Computed values

* SnPt4Se10 (P-3m1), neutral Se-on-Pt antisite (site 2 of 2), 45-atom cell, from the pure elements: r2SCAN+D3(BJ) formation energy 1.96 eV
* W3Mo3Ni2 (No. 99), point defect Ni_Mo^× (next to 6 Mo, 4 Ni and 2 W), 32-atom supercell, elemental reference states: PBEsol formation energy -0.21 eV
* In3Ga5N8 (No. 8), point defect V_Ga^× (site 3 of 3), 32-atom supercell, elemental reference states: MACE-MPA-0 (machine-learned potential) formation energy 6.06 eV
* CaRh2Ge2 (P4/nmm), neutral Rh vacancy (4-fold site), 30-atom cell, from the pure elements: PBEsol formation energy 1.83 eV
* Rh3Al4 (No. 166), point defect V_Rh^× (11-fold site), supercell of 28 atoms, under rhodium-rich conditions: r²SCAN formation energy 2.25 eV
* BaIr (No. 166), point defect V_Ir^×, supercell of 28 atoms, under barium-rich conditions: r²SCAN (remark: doubtful) formation energy 0.76 eV
* LaRh6Si3Sb (No. 187), point defect V_Si^×, 33-atom supercell, elemental reference states: OFR2 (remark: doubtful: it includes the strain energy of another functional's geometry) formation energy 3.40 eV
* BaGdCl5 (No. 15), point defect Gd_i^×, 28-atom supercell, elemental reference states: SevenNet-l3i5 (machine-learned potential) formation energy 1.88 eV
* MgZrNb2O8 (No. 5), point defect Mg_Nb^× (site 2 of 2), 24-atom supercell, elemental reference states: r2SCAN+rVV10 formation energy 8.33 eV
* Nb4WCr3N4 (Amm2), neutral Cr vacancy (14-fold site), 24-atom cell, from the pure elements: MACE-MPA-0 (machine-learned potential) formation energy 2.42 eV
* Sc4IrAl3 (Pmmm), neutral Sc-on-Al antisite (next to 6 Al and 8 Sc), 32-atom cell, from the pure elements: r2SCAN+SOC formation energy 1.44 eV
* Mg3Y2 (No. 123), point defect V_Y^× (8-fold site), supercell of 40 atoms, under yttrium-rich conditions: PBEsol formation energy 1.72 eV
* Hf3Zr2C2N3 (No. 8), point defect V_Zr^× (next to 3 C and 3 N), 30-atom supercell, elemental reference states: r²SCAN formation energy 4.99 eV
* BaLaAuTe3 (Cmcm), neutral La-on-Au antisite, 36-atom cell, from the pure elements: SevenNet-0 (machine-learned potential) formation energy -1.21 eV
* HfTa2WSi2 (No. 42), point defect Si_Ta^×, 36-atom supercell, elemental reference states: PBEsol formation energy 1.75 eV
* Tl3In2I5 (No. 12), point defect V_I^× (next to 1 In and 5 Tl), 30-atom supercell, elemental reference states: r2SCAN+rVV10 (remark: doubtful) formation energy 3.07 eV